compound  symmetry  case  functional  result
Nb2W2CN3  No. 38  lattice fixed to that of Ta2Nb2CN3  r2SCAN meta-GGA  mean distance to the nearest neighbour 2.221 Å; mean distance from the W site to its 6 nearest neighbours 2.219 Å
VFeAg2S4  No. 38  lattice fixed to that of Ag2FeSnS4  DFT (PBEsol)  mean distance to the nearest neighbour 2.344 Å; mean distance from the V site to its 4 nearest neighbours 2.264 Å
NbZrSiC  No. 186  lattice fixed to that of ZrNbAlC  r2SCAN meta-GGA  mean distance to the nearest neighbour 2.403 Å; mean distance from the Si site to its 12 nearest neighbours 3.054 Å
Nb2CuSb3  No. 115  +1.5% [001] uniaxial strain, lateral dimensions fixed  r2SCAN meta-GGA  mean distance to the nearest neighbour 2.797 Å; shortest distance from Nb to its first shell of neighbours 2.865 Å; longest distance from Nb to its first shell of neighbours 3.052 Å
MnCo3Ga4  P4/mmm  +3% uniaxial strain along [001], other dimensions held  r2SCAN meta-GGA  mean distance to the nearest neighbour 2.510 Å; shortest distance from Ga to its first shell of neighbours 2.478 Å; longest distance from Ga to its first shell of neighbours 2.887 Å
Y2CN2O2  No. 164  applied [11-20]–[1-100] shear of +2.25%  r2SCAN meta-GGA  mean distance to the nearest neighbour 1.793 Å; shortest distance from Y to its first shell of neighbours 2.218 Å; longest distance from Y to its first shell of neighbours 2.593 Å
YCu5Sb  P4/mmm  on the lattice of YPd5Sb  DFT (PBEsol)  mean distance to the nearest neighbour 2.712 Å; mean distance from the Cu site to its first shell of neighbours 2.874 Å
IrSr2H5  No. 107  +3.6% [001] uniaxial strain, lateral dimensions fixed  HSE06 hybrid DFT  mean distance to the nearest neighbour 1.938 Å; shortest distance from Ir to its first shell of neighbours 1.681 Å; longest distance from Ir to its first shell of neighbours 1.754 Å
CdAg2SiSe4  No. 121  +1% [001] uniaxial strain, lateral dimensions fixed  HSE06 hybrid DFT  mean distance to the nearest neighbour 2.439 Å; shortest distance from Se to its first shell of neighbours 2.295 Å; longest distance from Se to its first shell of neighbours 2.696 Å
Ti2N2Se  No. 164  lattice fixed to that of Zr2N2Se  r2SCAN meta-GGA  mean distance to the nearest neighbour 2.175 Å; mean distance from the Ti site to its 4 nearest neighbours 2.087 Å
Ta2ZrSi2C5  P3m1  on the lattice of Ta2TiSi2C5  r2SCAN meta-GGA  mean distance to the nearest neighbour 1.964 Å; mean distance from the Zr site to its 4 nearest neighbours 2.103 Å
Al5ScN6  No. 157  lattice fixed to that of GaAl5N6  r2SCAN meta-GGA  mean distance to the nearest neighbour 1.877 Å; mean distance from the Sc site to its 4 nearest neighbours 2.066 Å
TaHfSi  No. 46  lattice fixed to that of HfZrSi  r2SCAN meta-GGA  mean distance to the nearest neighbour 2.733 Å; mean distance from the Ta site to its 15 nearest neighbours 3.190 Å
TiAgCuFr2Se4  No. 21  lattice fixed to that of Fr2CuAgTiTe4  HSE06 hybrid DFT  mean distance to the nearest neighbour 2.811 Å; mean distance from the Se site to its 3 nearest neighbours 2.594 Å
alpha-tin  No. 227  +1% biaxial (110) strain at constant perpendicular cell length  r2SCAN meta-GGA  mean distance to the nearest neighbour 2.859 Å; shortest distance from Sn to its first shell of neighbours 2.859 Å; longest distance from Sn to its first shell of neighbours 2.866 Å
AgZrNb  No. 107  lattice fixed to that of HfZrAg  r2SCAN meta-GGA  mean distance to the nearest neighbour 2.987 Å; mean distance from the Nb site to its 12 nearest neighbours 3.085 Å
Ba2Zn2SiAl  No. 187  lattice fixed to that of Ba2Zn2SiSn  r2SCAN meta-GGA  mean distance to the nearest neighbour 2.919 Å; mean distance from the Al site to its 3 nearest neighbours 2.613 Å
CsLiI2  P4/nmm  +3% uniaxial strain along [001], other dimensions held  r2SCAN meta-GGA  mean distance to the nearest neighbour 3.119 Å; shortest distance from Li to its first shell of neighbours 2.753 Å; longest distance from Li to its first shell of neighbours 2.969 Å
chalcopyrite copper aluminum diselenide  -  +2.25% [110] uniaxial strain, lateral dimensions fixed  HSE06 hybrid DFT  mean distance to the nearest neighbour 2.424 Å; shortest distance from Se to its first shell of neighbours 2.411 Å; longest distance from Se to its first shell of neighbours 2.480 Å
W3SSe5  No. 156  lattice fixed to that of Zr3SSe5  rVV10  mean distance to the nearest neighbour 2.631 Å; mean distance from the W site to its 6 nearest neighbours 2.639 Å
theta-MnN  I4/mmm  +3% uniaxial strain along [110], other dimensions held  r2SCAN meta-GGA  mean distance to the nearest neighbour 2.073 Å; shortest distance from N to its first shell of neighbours 2.073 Å; longest distance from N to its first shell of neighbours 2.168 Å
YCuTe2O8  P-1  on the lattice of YCuW2O8  DFT (PBEsol)  mean distance to the nearest neighbour 1.894 Å; mean distance from the Te site to its 6 nearest neighbours 1.978 Å
AgF3  P6322  on the lattice of CuF3  r2SCAN meta-GGA  mean distance to the nearest neighbour 1.970 Å; mean distance from the Ag site to its 6 nearest neighbours 1.970 Å
LaGa2AlSb4  C2/m  on the lattice of InGa2AlSb4  r2SCAN meta-GGA  mean distance to the nearest neighbour 2.837 Å; mean distance from the La site to its 8 nearest neighbours 3.187 Å
PdZr2  No. 139  lattice fixed to that of Ti2Pd  DFT (PBEsol)  mean distance to the nearest neighbour 2.676 Å; mean distance from the Zr site to its 14 nearest neighbours 2.912 Å
w-boron nitride  -  applied [11-20]–[1-100] shear of +2.25%  HSE06 hybrid DFT  mean distance to the nearest neighbour 1.545 Å; shortest distance from N to its first shell of neighbours 1.545 Å; longest distance from N to its first shell of neighbours 1.570 Å
In2Al2PAs3  P3m1  +2.4% biaxial strain in the (10-10) plane, other dimensions held  HSE06 hybrid DFT  mean distance to the nearest neighbour 2.509 Å; shortest distance from Al to its first shell of neighbours 2.414 Å; longest distance from Al to its first shell of neighbours 2.547 Å
MoReB2  No. 38  lattice fixed to that of ReCrB2  r2SCAN meta-GGA  mean distance to the nearest neighbour 2.007 Å; mean distance from the Mo site to its 6 nearest neighbours 2.222 Å
Sc3CuO6  P-1  +3% biaxial strain in the (010) plane, other dimensions held  r2SCAN meta-GGA  mean distance to the nearest neighbour 1.971 Å; shortest distance from Sc to its first shell of neighbours 2.075 Å; longest distance from Sc to its first shell of neighbours 2.359 Å
Al2Co3V  No. 123  lattice fixed to that of VCo3Ga2  r2SCAN meta-GGA  mean distance to the nearest neighbour 2.460 Å; mean distance from the Al site to its 12 nearest neighbours 2.537 Å
Ti2Hf  No. 189  lattice fixed to that of HfZr2  r2SCAN meta-GGA  mean distance to the nearest neighbour 3.112 Å; mean distance from the Ti site to its 12 nearest neighbours 3.192 Å
GaNiMo2  No. 216  lattice fixed to that of Fe2NiGa  r2SCAN meta-GGA  mean distance to the nearest neighbour 2.478 Å; mean distance from the Mo site to its 8 nearest neighbours 2.478 Å